First-principles data

According to HSE06 on r2SCAN geometries, an O atom (bonded to 2 Ga and 1 Zn; 3.60 Å from the defect) at an O vacancy (charge +2; the missing O was bonded to 1 In and 3 Zn; nearest metals Zn at 2.0 Å, Zn at 2.5 Å, In at 2.5 Å, Zn at 2.9 Å and Zn at 3.2 Å) in reduced-density amorphous InGaZnO4 (ρ = 4.75 g cm⁻³) (remark: such values missed their lab check; a learned potential made the glass) has an oxygen-17 quadrupolar coupling C_Q of 5.23 MHz. According to LAK on r2SCAN geometries, an O atom (bonded to 1 Ga and 3 Zn; 3.39 Å from the defect) at interstitial H (charge +1; as a hydroxyl; nearest metals Zn at 2.4 Å, Zn at 2.6 Å, Zn at 3.1 Å, Ga at 3.1 Å and Zn at 3.1 Å) in a-Ga-Zn-O (cation ratio Ga:Zn = 1:5) (remark: such values missed their lab check; a learned potential made the glass; the sign means little, as η is near 1) has an oxygen-17 quadrupolar coupling C_Q of 3.05 MHz.